Simulation summary

formula; system; theory; remark; result
amorphous indium gallium oxide with an atomic In:Ga ratio of 1:2; "O atom (bonded to 1 In and 3 Ga; 3.89 Å from the defect) at interstitial H (charge +1; as a hydroxyl; nearest metals Ga at 2.3 Å, Ga at 2.4 Å, In at 2.8 Å, Ga at 3.0 Å and Ga at 3.0 Å)"; LAK on r²SCAN geometries; "such values missed their lab check; a learned potential made the glass"; ¹⁷O quadrupolar coupling constant C_Q -2.26 MHz
alpha-alumina; nearest-neighbor Zr_Al–Hf_Al pair, charge +1, spin 1/2, about C3 symmetry, nucleus: O with 3 Al at 1.85 to 2.01 Å and 1 Hf at 2.00 Å, 4.04 Å from the atom with the most spin, mean of 3 alike; PBEsol on HSE06 geometries; the sign means little, as η is near 1; ¹⁷O quadrupole coupling constant 2.26 MHz
m-hafnium oxide; nearest-neighbor Li_i–Ti_Hf pair, net spin 1 μB at charge +2 and 0 μB at charge +1; DD-r²SCAN; the same atoms are lower as another defect; "ΔQ (+2/+1) 3.12 amu^½ Å; largest atomic displacement between the +2 and +1 charge states 0.18 Å"
cyclo[CH2CH2CH2CH2CH2CH2CH2CH2] on Al/Cu-terminated (001)-oriented η2-CuAl (axes chosen so that b < c < a); -; detailed balance with unit sticking on optB88-vdW//rev-vdW-DF2; the same calculation in rev-vdW-DF2 missed its lab check on binding energies; "log₁₀ of the desorption rate coefficient in s⁻¹ at 200 °C 9.1; log₁₀ of the desorption rate coefficient in s⁻¹ at 300 °C 10.3; log₁₀ of the desorption rate coefficient in s⁻¹ at 400 °C 11.1"
hydroxyl-terminated hexagonal La2O3(0001) with a surface OH density of 10.0 nm⁻²; "reaction O-AlEt2* + H2O → O-AlEt(OH)* + C2H6 (co-reactant's ligand exchange; following O-H* + AlEt3 → O-AlEt2* + C2H6; the grafted Al is bonded to one O and one OH of the surface), 1.20 nm² cell"; ωB97M-V//r²SCAN+rVV10; not checked against measurements; "binding energy before reaction (negative if bound) -0.73 eV; energy of the separated products relative to the separated reactants -1.25 eV; E(separated products, best site found) − E(separated reactants) -1.95 eV; reaction energy to the adsorbed product state, referenced to the separated reactants, before desorption -1.65 eV; ΔE_des of the gaseous product 0.40 eV"
the reaction Zn(C2H5)2(g) + 1/3 [CuI]3(g) → Cu(s) + Zn(C2H5)I(g) + 1/2 C2H4(g) + 1/2 C2H6(g); -; CCSD(T) with measured sublimation enthalpies; -; ΔH(298 K) of reaction -0.64 eV
amorphous In-Ga-Zn oxide (In:Ga:Zn = 4:1:1); O atom (bonded to 3 In and 1 Ga at 1.88 to 2.61 Å), defect-free, quenched sample 6; r²SCAN with semicore states; "such values missed their lab check; a learned potential made the glass; the sign means little, as η is near 1"; ¹⁷O quadrupolar coupling constant C_Q 2.01 MHz
surface reaction N2O_ads → NO_ads + N_ads on Ir(111) with 2.9 × 10¹⁴ cm⁻² of preadsorbed PF3; 1.03 nm² cell; optB88-vdW//rev-vdW-DF2; "the same calculation in rev-vdW-DF2 missed its lab check on clean surfaces' barriers; the barrier may be too high, as the path starts above the reactants' lowest state; the saddle has no imaginary mode on a rigid slab; an earlier saddle may be higher"; "forward barrier E_a,fwd, referenced to the adsorbed reactant 0.50 eV; E_a,rev (from separately adsorbed products) 1.59 eV; transition-state energy relative to the gas-phase reactant -0.20 eV; change in transition-state energy from the clean surface, with both energies relative to the gas 0.01 eV"
LaCl3(10-10) facet; ligand transfer Cl* + Al(CH3)3 → CH3* + AlCl(CH3)2, which hands CH3 to a top La atom (originally bonded to 8 Cl), 1.96 nm² cell; rev-vdW-DF2//r²SCAN+rVV10; not checked against measurements; "initial-state adsorption energy E_ads (negative values indicate binding) -0.82 eV; ΔE (separated reactants → separated products) 0.99 eV; reaction energy to the adsorbed products, referenced to the separated reactants, excluding desorption 0.53 eV; energy change on desorption of the gaseous product 0.46 eV"
N vacancy near the heterointerface of Al0.5Ga0.5N grown pseudomorphically on GaN(0001); 1.0 Å into the Al0.5Ga0.5N from interface 1, the Ga face, (0001), of GaN against Al0.5Ga0.5N, total charge +2, reaction: H in the N vacancy → the vacancy + H on a nearby anion; HISS; "one path at one site in one model; the products have a lower arrangement; not checked against measurements"; "reverse reaction barrier 0.96 eV; energy difference between final and initial states, E_f − E_i 1.67 eV"
OH/H-terminated Si0.5Ge0.5(100) (OH on Si and H on Ge in each dimer, alternating sides of the row); etch step (*GeH)(*Si)2Si(OH) + HF(g) + HF(g) → (*GeH)(*Si)2SiF + HF(g) + H2O(g) (HF replacing OH, with a second HF as the proton's relay), at the Si that starts bonded to O at 1.66, Si at 2.35, Si at 2.36 and Ge at 2.47 Å, whose 1.66 Å bond breaks, 1.22 nm² cell; transition-state theory on HSE06-D3(BJ)//r²SCAN+rVV10 with a ωB97M-V cluster correction; "r2SCAN+rVV10 missed its lab check on barriers; one random arrangement of the alloy"; "base-10 logarithm of the first-order rate constant in s⁻¹ for reaction of the adsorbed reactant at 25 °C -4.8; base-10 logarithm of the first-order rate constant in s⁻¹ for reaction of the adsorbed reactant at 250 °C 2.2; base-10 logarithm of the first-order rate constant in s⁻¹ for reaction of the adsorbed reactant at 600 °C 5.9"
m-HfO2 (-111) slab in vacuum (P21/c, 6 cation layers); with 2 H2O taken up on each face, doped with 1 La for Hf and 1 interstitial H per 44 Å² cell, dopants in the middle layers; r²SCAN+rVV10; "not checked against measurements; sensitive to the arrangement of H"; magnitude of the doping-induced change in the vacuum-level step 0.66 eV
gaseous NiCpH; name: (cyclopentadienyl)hydridonickel; binary-encounter-Bethe (BEB) theory on G0W0 levels//ωB97X-D3(BJ); not checked against measurements; "peak electron-impact total ionization cross section (TICS) 15.2 Å²; peak position of the electron-impact ionization cross section 83 eV"
H in place of one Ru atom 3.0 Å below the Ru(10-10) surface; H sits at the side of the vacancy, whose formation is included; rev-vdW-DF2; -; "z(H) − z(top atoms of clean surface) -4.14 Å; H displacement from the ideal lattice site 1.18 Å; distance between H and the closest Ru atom 1.86 Å; Bader net atomic charge Q(H) -0.14 e; largest atomic displacement in the host lattice 0.05 Å"
gallium arsenide; nearest-neighbor Mg_Ga–As_Ga pair, charge +1, atom: As with 4 As at 2.44 to 2.49 Å, part of the defect; r²SCAN ΔSCF; "such values missed their lab check; one k-point can split like atoms by about 0.3 eV; less sure, as charge may have moved towards the hole"; "As 3d binding energy shift with respect to the pristine bulk 2.18 eV; screening contribution to the As 3d binding-energy shift with respect to the pristine crystal -0.23 eV"
amorphous In-Zn oxide (In:Zn = 2:1); "In atom (bonded to 5 O; 2.58 Å from the defect) at two interstitial H from a split H2 (charge 0; as one H on metal and a hydroxyl; the metals nearest to either H are Zn at 1.6 Å, Zn at 1.7 Å, In at 2.6 Å, Zn at 2.6 Å and In at 2.6 Å)"; HSE06 on r²SCAN geometries; "such values missed their lab check, which had only other elements; a learned potential made the glass"; quadrupole coupling constant C_Q of ¹¹⁵In -393 MHz
amorphous indium gallium oxide with an atomic In:Ga ratio of 2:1; "In atom (bonded to 6 O; 3.13 Å from the defect) at interstitial H (charge -1; as a hydroxyl; nearest metals In at 2.5 Å, Ga at 2.7 Å, In at 2.8 Å, In at 2.8 Å and Ga at 2.9 Å)"; HSE06 on r²SCAN geometries; "such values missed their lab check, which had only other elements; a learned potential made the glass; it may ionize in a larger cell; metals trap two of the electrons, and in HSE06 such forms are almost never as stable as charge +1; includes a lasting rearrangement of the glass"; quadrupole coupling constant C_Q of ¹¹⁵In -179 MHz
amorphous In-Ga-Zn-O (In:Ga:Zn = 2:1:1); "O atom (bonded to 2 In, 1 Ga and 1 Zn; 2.90 Å from the defect) at an O vacancy holding two H (charge 0; as two H on metals; the missing O was bonded to 1 In, 2 Ga and 1 Zn; nearest metals Ga at 1.7 Å, Zn at 1.8 Å, In at 2.2 Å, Ga at 3.1 Å and In at 3.7 Å)"; LAK on r²SCAN geometries; "such values missed their lab check; a learned potential made the glass"; ¹⁷O quadrupolar coupling constant C_Q 2.02 MHz
SiF* → F* + Si* on the Si-terminated HfSi(210) surface (b < c < a setting); -; rev-vdW-DF2; -; "F–Si distance in the transition state, breaking bond 2.25 Å; imaginary frequency of the transition state (magnitude, rigid slab) 117 1/cm; transition-state net Bader charge of the adsorbate -0.67 e; ΔZPE‡ (forward) -0.01 eV"
Ti(CH3)Cl3* → Ti(CH3)Cl2* + Cl* on Si-terminated C54-TiSi2(111) with preadsorbed N(CH3)2 at 3.7 nm⁻²; 1.36 nm² cell; harmonic transition-state theory on rev-vdW-DF2; "this method missed its lab check on clean surfaces' barriers; the barrier may be far too high, as the path may not begin at the reactant's lowest pose; the saddle has no imaginary mode on a rigid slab; the surface itself rearranges; the layer rearranges into a higher form than its reference, and a lower one may exist; may be too fast, as any rise to the separated fragments isn't counted"; "log10 of the forward rate constant in s⁻¹ at 200 °C -3.5; log10 of the forward rate constant in s⁻¹ at 300 °C -1.0; log10 of the forward rate constant in s⁻¹ at 400 °C 0.7; log10 of the reactive uptake coefficient at 300 °C, excluding site blocking by the layer -12.6"
α-cristobalite SiO2 (101) with a trimethylsiloxy grafting density of 2.4 nm⁻² and a surface OH density of 2.4 nm⁻²; "O atom (in a molecule with no bond to the surface; bonded to C; accepting an H bond from O) of intact adsorbed butanal, coverage 0.61 per nm²"; r²SCAN ΔSCF on r²SCAN+rVV10 geometries; "not checked against measurements; one of several forms of this termination; at best metastable, as a reacted form is lower"; initial-state part of the O 1s shift (relative to O bonded to C in gaseous butanal) 0.51 eV
Bi_2 on clean β-Si3N4(0001); unreacted with the surface; DFT-PBEsol; "the same calculation in r2SCAN+rVV10 missed its lab check; the surface is metastable, as it has a lower form"; energy of the heaped or upright form relative to the flat-lying form 3.16 eV
encounter complex in the gas-phase protolytic reaction of Nb(OH)Cl4 with H2O yielding Nb(OH)2Cl3 and HCl; singlet; ωB97X-D3(BJ); -; "Nb–Cl separation for the bond that undergoes scission in the reaction 2.33 Å; Nb-Cl MBO (bond broken on reaction) 1.04; H–O separation for the bond that undergoes scission in the reaction 0.97 Å; H-O MBO (bond broken on reaction) 0.94; Nb–O distance (bond formed in the reaction) 2.31 Å; Mayer bond order for the niobium–oxygen bond established in the course of the reaction 0.37"
fivefold site of CrF3(01-12); reaction Cr* + 3 F* + H(Me2amd)(g) → Cr vacancy + CrF2(Me2amd)(g) + HF(g) (Me2amd = N,N'-dimethylacetamidinate) at a top Cr atom (originally bonded to 5 F), 1.27 nm² cell; HSE06-D3(BJ)//r²SCAN+rVV10; "r2SCAN+rVV10 missed its lab check on which materials etch; includes a rearrangement of the surface"; overall reaction energy, normalised to the number of atoms removed 5.54 eV